DFT results

* LuThGe2 [Cmcm]: r²SCAN magnetic moment 0.0 Bohr magnetons per atom
* triclinic Ba₂CBi [P1, No. 1]: r²SCAN+rVV10 magnetic moment 0.0 Bohr magnetons per atom
* MoTeO6 [Pc]: r²SCAN magnetic moment 0.0 Bohr magnetons per atom
* CsPd4S2 [Cmmm]: r²SCAN magnetic moment 0.0 Bohr magnetons per atom
* tetragonal MoO(PO₄) [P4/n, No. 85]: r²SCAN+U (remark: the magnetic order is undecided) magnetic moment 0.1 Bohr magnetons per atom
* tetragonal Ni₃Cd₂Ga₂ [I4/mmm, No. 139]: r²SCAN magnetic moment 0.0 Bohr magnetons per atom
* monoclinic As₂Se₃ [Cc, No. 9]: r²SCAN+D4 magnetic moment 0.0 Bohr magnetons per atom
* rhombohedral Mg₃Mn₃V₄O₁₆ [R32, No. 155]: r²SCAN+U magnetic moment 0.0 Bohr magnetons per atom
* Ru3Pt2 [P63/mmc]: r²SCAN magnetic moment 0.0 Bohr magnetons per atom
* CuScO3 [Pnma]: r²SCAN magnetic moment 0.0 Bohr magnetons per atom
* Ba4Sr4Y4Al3SiO17N2F [Cm]: r²SCAN magnetic moment 0.0 Bohr magnetons per atom
* perovskite LaRhO₃: HSE magnetic moment 0.0 Bohr magnetons per atom